First-principles data

crystal & symmetry & case & method & remark & result & experimental value \\
\hline
Ti$_2$InC MAX phase & - & (0001)-plane biaxial strain: -1% & GGA-PBEsol & - & volume 14.4 Å³/atom & - \\
Sc$_2$YN$_3$ & I4/mmm & - & GGA-PBEsol & - & elastic constant C33 392.3 GPa; elastic constant C44 146.2 GPa; Poisson's ratio (Hill average) 0.196; longitudinal speed of sound in a polycrystal 8.819 km/s; transverse speed of sound in a polycrystal 5.423 km/s; elastic Debye temperature 771.5 K & - \\
Os & P6$_3$/mmc & - & GGA-PBEsol & without LO-TO splitting & highest zone-center phonon frequency 223 cm-1 & - \\
zincblende BP & F-43m & +1.6% [001] uniaxial strain & GGA-PBEsol & - & hole mass (harmonic mean over directions) 0.275 m_e; shear modulus (Hill average) 160.8 GPa; Young's modulus (Hill average) 363.1 GPa; energy relative to the unstrained cell 2.881 meV/atom; uniaxial stress, positive in tension 5.064 GPa & unstrained BP (F-43m): shear modulus 136 GPa, Young's modulus 324 GPa \\